Simulation summary

HSE06-D3(BJ)//r2SCAN+rVV10 run on methylated a-SiO2 (SiOCH model) with 2.8 Si-CH3 and 1.4 OH per nm², inhibitor layer of phenylphosphonic acid (bound by PhPO3H2 + OH* → PC6H6O3* + H2O), 1.45 nm² cell (remark: r2SCAN+rVV10 missed its lab check on layers' densities and losses; another form might fill its gaps; one patch of a glass that a learned potential made; the slab may have a lower form; this layer may not form) finished: saturation coverage (until sites run out or further molecules gain over 0.6 eV less than the first) = 0.7 molecules per nm²
ωB97M-V/C-PCM//B3LYP-D4 run on water-only wet etch step on an oxidized Sn nitride surface (cluster Sn(OH)3-NHSn(OH)3, Sn-N bond hydrolyzed), 3 further explicit waters, in pure water, hydrolysis (remark: this method missed its lab check; includes the metal's uptake of water; the metal may hold too few waters; forms with a further bridge, which can be much lower, were left out) finished: Gibbs energy of the reactant complex relative to the separated reactants (25 °C) = -92.9 kJ/mol, Gibbs energy of the transition state relative to the separated reactants (Sn-N breaks, 25 °C) = -40.3 kJ/mol, Gibbs energy of the product complex relative to the separated reactants (25 °C) = -90.4 kJ/mol
PBEsol ΔSCF on HSE06 geometries run on SiO2 film on Si3N4, mean line of the regular O atoms inside the amorphous SiO2 in a stack (remark: one small model of the interface) finished: core-level O 1s binding energy (from the valence band maximum of amorphous Si3N4, calibrated to one measured line) = 531.89 eV
transition-state theory on ωB97M-V//r2SCAN+rVV10 with a CCSD(T) cluster correction run on hydrogen-terminated Si(001)-2×1 surface, reaction Si2H6(g) + H* → SiH3* + SiH4(g) (exchange with a surface group; the molecule's Si atom gives one of its own H atoms to the leaving group, and takes the surface's) at a surface Si atom, 2.36 nm² cell (remark: not checked against measurements) finished: log10 of the rate of crossing the barrier in s⁻¹ (from the gas at 1 Torr, per free site, 400 °C) = -9.7, log10 of the rate of crossing the barrier in s⁻¹ (from the gas at 1 Torr, per free site, 600 °C) = -6.8, log10 of the rate of crossing the barrier in s⁻¹ (from the gas at 1 Torr, per free site, 800 °C) = -5.0, log10 of the rate of crossing the barrier in s⁻¹ (from the gas at 1 Torr, per free site, 1000 °C) = -3.7, log10 of the rate constant of crossing the barrier in s⁻¹ (from the adsorbed state, 400 °C) = -2.3, log10 of the rate constant of crossing the barrier in s⁻¹ (from the adsorbed state, 600 °C) = 1.1
ωB97M-V//r2SCAN+rVV10 run on ScF3(100) at its fivefold site, reaction ScBr* + F* + SiBr4(g) → ScBr2* + SiFBr3(g) at a top Sc atom (originally bonded to 5 F), 1.62 nm² cell (remark: not checked against measurements; a state may be metastable) finished: reaction energy of the ligand's uptake = -0.51 eV
ωB97M-V/SMD//B3LYP-D4 with 12 explicit outer waters run on Ga(SO3)(H2O)5⁺ (aq), octahedral, singlet, ligand bound by 1 O; ligand, in any protonation state: sulfite finished: total intrinsic atomic orbital charge on the outer waters = 0.43 e
r2SCAN+rVV10 run on HfO2:(Gd,Ta) in the polar Pca2₁ phase, on 3.12% and 3.12% of cation sites respectively, stress-free, one quasi-random Hf30GdTaO64 cell, single domain, axis 1 the long one and 3 along the polarization as counted from fluorite (remark: not checked against measurements) finished: piezoelectric constant e33 = -1.45 C/m², piezoelectric constant e31 = -1.67 C/m², piezoelectric constant e32 = -1.48 C/m², piezoelectric constant e15 = -0.24 C/m², piezoelectric constant e24 = 0.66 C/m²
LAK on r2SCAN+rVV10 geometries run on 2H-WSe2 (P63/mmc) with 12.5% of the W atoms replaced by Ta (2.0×10²¹ cm⁻³), bulk layered crystal, periodic array of neutral dopants, at the undoped r2SCAN+rVV10 lattice, no spin-orbit coupling (remark: the same calculation in HSE06 missed its lab check; the sampled k-points may miss some valleys) finished: optical effective mass (undoped host with as many holes in jellium) = 0.886 m_e, unscreened plasma energy (undoped host with as many holes in jellium) = 1.77 eV